DFT results

Ti2Rh3Pd3 in Pmmm, no. 47 by r2SCAN -> CIELAB lightness L* 85, a* value -2, b* coordinate in CIELAB colour space -1, chroma (C*ab) 2
Zr2Pd2In in P4/mbm, no. 127 by r2SCAN -> electric field gradient Vzz at Zr 5.99 ×10²¹ V/m², electric field gradient asymmetry η at the zirconium nucleus 0.68, absolute value of eQV_zz/h at the zirconium nucleus 25.5 MHz, highest ν_NQR(Zr) 7.11 MHz, electric field gradient Vzz at Pd 9.17 ×10²¹ V/m², electric field gradient asymmetry η at the palladium nucleus 0.42
Ca2LaBi5 in I4/mmm, no. 139 by r2SCAN+rVV10 -> imaginary part of the interband dielectric function at 0.5 eV 54, imaginary part of the interband dielectric function at 0.75 eV 42, imaginary part of the interband dielectric function at 1 eV 18, imaginary part of the interband dielectric function at 1.25 eV 15, imaginary part of the interband dielectric function at 1.5 eV 24, imaginary part of the interband dielectric function at 2 eV 16
Fr2Rb3F6 in C2/m by r2SCAN -> minimum rubidium–fluorine bond distance d_min 2.75 Å, minimum francium–fluorine bond distance d_min 2.93 Å
KBaSbO4 in I4mm, no. 107 by r2SCAN -> conduction-band density-of-states effective mass 0.56 m₀, effective density of states at the conduction band edge at 300 K 1.1e+19 cm⁻³, energy distance from the lowest conduction band to the next 2.31 eV, hole mass 3.4 m₀, hole density-of-states effective mass 5.0 m₀, Nv at 300 K 2.8e+20 cm⁻³
RbAgSbCl6 in P312 by r2SCAN+rVV10 shifted to the HSE06 gap -> refractive index at 589 nm (E ⊥ c) 1.97, refractive index along the c axis at 589 nm 1.85
EuAuP in P63/mmc, no. 194 by r2SCAN (remark: metallic, and in good metals electrons carry most of the heat) -> PBEsol Wiedemann-Franz electronic thermal conductivity κel at 300 K 15 W m-1 K-1, ratio of bulk to shear moduli (K/G) 1.84, speed of longitudinal sound waves 3.74 km s⁻¹, transverse acoustic velocity 2.10 km s⁻¹, vm 2.34 km s⁻¹, characteristic Debye temperature Θ 248 K, κL,min 0.56 W m-1 K-1
LiBaHoS3 in Cmcm, no. 63 by r2SCAN shifted to the HSE06 gap (remark: 4f levels left out) -> threshold energy for direct absorption of 1 per micrometer 3.25 eV, calculated absorption onset relative to the band gap 0.53 eV, threshold energy for direct absorption of 10 per micrometer 4.33 eV, direct-transition absorption coefficient α(589 nm) 0.00 per μm, ideal solar cell efficiency for a 0.5 μm thick absorber with direct absorption only 2.3 %
RbTlGeO3 in P-1 by r2SCAN shifted to the HSE06 gap -> 589 nm refractive index along an indicatrix axis inclined at 25° to b 1.86, principal index of refraction at λ = 589 nm with vibration direction 34° from c 1.89, refractive index at 589 nm in a direction 16° from the a axis 1.93
LaIrSn3 in I4mm, no. 107 by r2SCAN -> minimum iridium–tin bond distance d_min 2.54 Å, minimum lanthanum–tin bond distance d_min 3.46 Å
schiavinatoite (NbBO4) by r2SCAN -> ⟨q_Bader⟩(Nb) 2.94 e, ⟨q_Bader⟩(B) 2.45 e, ⟨q_Bader⟩(O) -1.35 e
CaGe2F6 in C2/c, no. 15 by r2SCAN -> conduction-band density-of-states effective mass 4.7 m₀, effective density of states at the conduction band edge at 300 K 2.6e+20 cm⁻³, energy distance from the lowest conduction band to the next 0.00 eV, hole mass 2.5 m₀, hole density-of-states effective mass 3.9 m₀, Nv at 300 K 1.9e+20 cm⁻³
KV5S8 in Cm, no. 8 by r2SCAN -> shear modulus 41.4 GPa, E-modulus 102 GPa, Poisson ratio 0.24, mass density 3.57 g/cm3, hydrostatic bulk modulus 63.6 GPa, A^U 0.34
Y3Cu2Al9 in Immm, no. 71 by r2SCAN -> CIELAB lightness L* 81, a* value 0.00, b* coordinate in CIELAB colour space 2, chroma (C*ab) 2
Ac4N2Se2S in C2/m, no. 12 by r2SCAN+rVV10 -> minimum actinium–nitrogen bond distance d_min 2.31 Å, minimum actinium–sulfur bond distance d_min 2.98 Å, minimum actinium–selenium bond distance d_min 3.31 Å
ordered Ta2.5Nb2.5Ir in C2/m, no. 12 by r2SCAN -> mean Ta Bader volume 17.0 Å^3, mean Nb Bader volume 15.6 Å^3, mean Ir Bader volume 22.1 Å^3
LaNdAl2O6 in Imm2 by r2SCAN -> effective mass of electrons 0.62 m₀
YIr3B2 in P6/mmm by r2SCAN -> ε1 at 633 nm 9.5, ε″(633 nm) 18
Y6Rh2Bi in Immm, no. 71 by r2SCAN -> Y 4d PDOS per atom integrated over occupied states 2.0, EF-referenced center of mass of the occupied Y 4d partial DOS -1.77 eV, Rh 4d PDOS per atom integrated over occupied states 8.4, EF-referenced center of mass of the occupied Rh 4d partial DOS -2.71 eV, Bi 6s PDOS per atom integrated over occupied states 1.6, EF-referenced center of mass of the occupied Bi 6s partial DOS -11.57 eV
RbNaNiAs2 in Cmcm, no. 63 by r2SCAN + SOC -> hole-band spin splitting 0.00 meV, VB spin-splitting coefficient α 0.00 eV Å, spin splitting of the conduction band 0.00 meV, coefficient α of the linear-in-k spin splitting in the conduction band 0.00 eV Å
Bi4O5Br2 in P21, no. 4 by r2SCAN -> Bi 6s PDOS per atom integrated over occupied states 1.7, occupied Bi 6s band centre relative to the VBM -8.06 eV, Bi 6p PDOS per atom integrated over occupied states 1.4, occupied Bi 6p band centre relative to the VBM -3.14 eV, O 2p PDOS per atom integrated over occupied states 5.0, occupied O 2p band centre relative to the VBM -2.32 eV
NaB(OH)4 (sodium tetrahydroxyborate) in P212121, no. 19 by r2SCAN -> elastic stiffness C44 25.0 GPa, elastic stiffness C55 18.6 GPa, elastic stiffness C66 13.6 GPa
La6Bi2TeSe3 in C2/m, no. 12 by r2SCAN+rVV10 -> EF-referenced center of mass of the occupied Se 4p partial DOS -4.43 eV
Y2MgNiO6 in R-3, no. 148 by r2SCAN+U -> energy above the hull (EAH) 53 meV atom⁻¹, mass density 5.60 g/cm3